LaAg2Sn (P63/mmc), (10-10) surface, 12.4 Å film by SOGGA (remark: doubtful: it includes the strain energy of another functional's geometry) => surface energy per unit area 1.18 J m⁻²
V7Cr (I4/mmm), (100) surface, 4.2 Å film by DFT (r2SCAN) => surface energy per unit area 2.76 J m⁻²